Computed values

r²SCAN+rVV10 run on Sr2Te2S5 [#2] finished: heat of formation = -1.1 eV/atom
r²SCAN+rVV10 run on Tb5Sb3 [#193] (remark: metallic, and in good metals electrons carry most of the heat) finished: B/G = 1.74, longitudinal sound velocity v_L = 3.85 km/s, shear sound velocity = 2.20 km/s, mean sound speed = 2.44 km/s, characteristic Debye temperature Θ = 241 K, κ_ph,min = 0.51 W m-1 K-1
DFT-r2SCAN run on ZnAl [#8] finished: small-sphere absorption in water over the 400–700 nm range = 4.9 μm²/μm³, small-sphere absorption in water over the 700–1350 nm range = 0.97 μm²/μm³
DFT-r2SCAN run on Y6Ag5Ga [#65] finished: volume = 24 Å^3/atom
r²SCAN+rVV10 run on Tb6IrI10 [#2] finished: C11 = 46.0 GPa, C12 = 10.3 GPa, C13 = 10.4 GPa, C22 = 49.6 GPa, C23 = 10.9 GPa, C33 = 42.8 GPa
DFT-r2SCAN run on CaMg2Zn [#129] finished: ε_2^inter(0.5 eV) = 38, ε_2^inter(0.75 eV) = 57, ε_2^inter(1 eV) = 52, ε_2^inter(1.25 eV) = 40, ε_2^inter(1.5 eV) = 25, ε_2^inter(2 eV) = 12
DFT-r2SCAN run on Sr2MgRuO6 [#225] finished: partial DOS of Sr 4d states at E_F per eV and Sr atom = 0.059, partial DOS of Ru 4d states at E_F per eV and Ru atom = 1.22, partial DOS of O 2p states at E_F per eV and O atom = 0.31
r²SCAN+U+rVV10 run on Tl4CrBr7 [#12] finished: occupation n_6s per Tl atom = 1.9, DOS-weighted average of E − E_F over occupied Tl 6s states = -3.65 eV, occupation n_6p per Tl atom = 0.9, occupation n_3d per Cr atom = 4.6, DOS-weighted average of E − E_F over occupied Cr 3d states = -2.75 eV, occupation n_4p per Br atom = 5.3
DFT-r2SCAN run on La2ThPN5 [#140] finished: Th quadrupolar coupling magnitude = 457 MHz, highest zero-field quadrupole resonance frequency of the Th nuclei = 137 MHz, V_zz at the P nucleus = -0.84 ×10²¹ V/m², P-site field-gradient asymmetry parameter = 0.00
r²SCAN + SOC run on Li6CrF12 [#148] finished: valence-band spin splitting = 0.00 meV, linear-in-k valence-band spin-splitting parameter = 0.00 eV Å, energy separation of the spin-split conduction bands = 0.00 meV, coefficient α of the linear-in-k spin splitting in the conduction band = 0.00 eV Å
DFT-r2SCAN run on Mg2NiAu [#123] finished: average Bader volume of Mg = 5.5 Å3, average Bader volume of Ni = 23.6 Å3, average Bader volume of Au = 27.9 Å3
r²SCAN+rVV10 run on La2YTe4 [#74] finished: occupation n_5d per La atom = 2.0, occupation n_4f per La atom = 0.2, DOS-weighted average of E − E_F over occupied La 4f states = -2.44 eV, occupation n_4d per Y atom = 2.0, occupation n_5s per Te atom = 1.7, DOS-weighted average of E − E_F over occupied Te 5s states = -11.60 eV
DFT-r2SCAN run on NbMoSi [#62] finished: reflectivity (450 nm) = 52 %, reflectivity (550 nm) = 54 %, reflectivity (633 nm) = 53 %, reflectivity (650 nm) = 53 %
r²SCAN+rVV10 shifted to the HSE06 gap run on Rb3Bi2Cl6F3 [#164] finished: ordinary refractive index at 589 nm = 1.84, refractive index for 589 nm light polarised parallel to the c-axis = 1.83
DFT-r2SCAN run on FeTeSe [#31] finished: plasma frequency ω_p = 2.13 eV, Fermi-surface rms average of v_F = 3.74 ×10⁵ m/s, product of resistivity and mean free path = 45.1 ×10⁻¹⁶ Ω m², minimum plasma energy ħω_p = 1.67 eV, ω_p,max = 2.49 eV, product of resistivity and electron mean free path along the most favourable axis = 34.8 ×10⁻¹⁶ Ω m²
DFT-r2SCAN run on K2Bi2Al2O7 [#164] finished: m_h* (ab plane) = 1.5 m₀